DFT results

| formula | case | method | remark | Se 3d BE(defective) − BE(pristine), initial state only, 3-atom mean for the lower-valued of 2 kinds of site at 4.3 Å from the defect centre [eV] | initial-state Se 3d core-level shift (CLS, binding-energy scale) from pristine bulk for one atom in the shell 4.3 Å from the defect center, higher in value of the shell's 2 site classes [eV] | initial-state chemical shift of the selenium 3d binding energy for one atom 4.9 Å from the centre of the defect, referenced to the perfect lattice [eV] |
|---|---|---|---|---|---|---|
| 2H-tungsten diselenide | N–N defect pair (N(Se)–N(Se)), polytype 2H, measured unit-cell dimensions, charge q = 0 | DFT (r2SCAN) | such values missed their lab check, which had only other elements | -0.06 | -0.02 | -0.03 |